{"compound": "ZnTi5N6", "space_group": "C2/m", "method": "r2SCAN meta-GGA", "crystal density [g cm⁻³]": 5.64, "energy relative to competing phases [meV per atom]": 56, "E_coh [eV/atom]": 6.08, "density of states at the Fermi level [per eV per atom]": 0.36}
{"compound": "CrNi12Si3", "space_group": "P4/mmm", "method": "r2SCAN meta-GGA", "average volume per atom [Å³/atom]": 10.5}
{"compound": "2H-CuAlO₂", "method": "Boltzmann equation in r2SCAN", "Wigner coherence term as a fraction of the total lattice thermal conductivity at 300 K (r2SCAN, Boltzmann transport) [%]": 0.34, "r2SCAN Boltzmann-transport lattice thermal conductivity anisotropy (highest/lowest direction) at 300 K": 1.42, "r2SCAN BTE phonon thermal conductivity κph in the direction of poorest heat conduction at 300 K [W m⁻¹ K⁻¹]": 55.45, "mean fractional phonon linewidth at T = 300 K from r²SCAN Boltzmann transport calculations [%]": 1.42, "isotropic average of the lattice thermal conductivity at 300 K at the r2SCAN level [W m⁻¹ K⁻¹]": 63.1, "measured": "CuAlO2 (delafossite, R-3m): thermal conductivity = 3.5 W/(m K) (298 K, bulk material)"}
{"compound": "Sr₃Nb₂O₇", "space_group": "P4₂/mnm", "method": "r2SCAN meta-GGA", "net magnetic moment μ [μB per atom]": 0.00}
{"compound": "ZnGaAlS₄", "space_group": "I4̄", "method": "r2SCAN+rVV10", "crystal density [g cm⁻³]": 3.35, "energy relative to competing phases [meV per atom]": 12, "E_coh [eV/atom]": 4.01}
{"compound": "wolframite-type MgWO4", "space_group": "P2/c", "method": "derived from AMSET without the carriers' screening of phonons (r2SCAN's bands fitted to HSE06's, with spin-orbit coupling), and from the phonons' Boltzmann equation (r2SCAN+U)", "maximum n-type thermoelectric figure of merit at 900 K (κL scaled from 300 K)": 0.054}
{"compound": "LaCuSi", "space_group": "P6₃/mmc", "method": "r2SCAN+rVV10", "net magnetic moment μ [μB per atom]": 0.00}
{"compound": "Cs4FeGa3S8", "space_group": "P1", "method": "HSE06 hybrid DFT", "calculated bandgap energy [eV]": 3.01}
{"compound": "Sc₆IrO₁₂(0001) slab", "space_group": "R3̄", "method": "r2SCAN meta-GGA", "E_vac − E_VBM [eV]": 6.33}
{"compound": "CuZn₂GaTe₄", "space_group": "I4̄2m", "method": "TASK", "calculated TASK lowest direct band gap minus fundamental band gap [eV]": 0.10}
{"compound": "Zr₂Ta₂C₃", "space_group": "R3̄m", "method": "r2SCAN meta-GGA", "crystal density [g cm⁻³]": 10.28, "energy relative to competing phases [meV per atom]": 6, "E_coh [eV/atom]": 8.03, "density of states at the Fermi level [per eV per atom]": 0.23}
{"compound": "NdZn₃P₃", "space_group": "P6₃/mmc", "method": "HSE06 hybrid DFT", "crystal density [g cm⁻³]": 5.06, "energy relative to competing phases [meV per atom]": -22}